First-principles data

r2SCAN predicts that a sheet of PbBr2 [Cmce] (1 layer) has an ionisation energy of 7.34 eV.

PBE+D3(BJ) gives a sheet of epsilon-InSe [P-6m2] (2 layers) an ionisation energy of 5.65 eV.

revTPSS gives cubic boron nitride(110) [F-43m] (film thickness 9.0 Å) an ionisation energy of 6.65 eV.

LDA predicts that the (100) surface of GeSiO4 [Pmn21] (4.1 Å film) has an ionisation energy of 7.49 eV.

r2SCAN gives hexagonal LiCuS(11-20) [P63/mmc] (film thickness 5.8 Å) an ionisation energy of 5.40 eV.

rVV10 gives a 2D sheet of monoclinic ThTe2I2 [C2/m] (thickness 1 layer) an ionisation energy of 5.62 eV.

Experiment gives SnO2 (P42/mnm) an ionisation energy of 8.6 eV. LDA gives the (100) surface of rutile SnO2 [P42/mnm] (4.8 Å film) an ionisation energy of 8.34 eV.

rVV10 gives a 2D sheet of monoclinic HfTiS2Se2 [P2/m] (3-layer) an ionisation energy of 5.71 eV.

PBEsol+D3 gives rhombohedral BiGaO3(11-20) [R3c] (film thickness 5.5 Å) an ionisation energy of 5.06 eV.

PBE predicts that the (010) surface of HfZrO4 [Pmmn] (7.2 Å film) has an ionisation energy of 5.98 eV.

PBEsol predicts that tetragonal Hg5Se4Te(100) [I-4m2] (film thickness 4.4 Å) has an ionisation energy of 5.16 eV.

HSE06 predicts that trigonal InGaAlAs3(11-20) [P3m1] (film thickness 10.4 Å) has an ionisation energy of 5.46 eV.

HSE03 predicts that antifluorite dilithium sulfide(111) (film thickness 9.9 Å) has an ionisation energy of 5.26 eV.

HSE06@PBE predicts that rhombohedral Pb2TeS(11-20) [R-3m] (film thickness 8.9 Å) has an ionisation energy of 5.14 eV.

PBEsol gives thortveitite-type lutetium disilicate(110) (film thickness 5.3 Å) an ionisation energy of 6.43 eV.

In experiments on TiO2 (anatase, I41/amd), the ionisation energy is 7.3 eV (valence band maximum relative to vacuum). HSE03 predicts that the (100) surface of TiO2-II [Pbcn] (6.9 Å film) has an ionisation energy of 8.71 eV.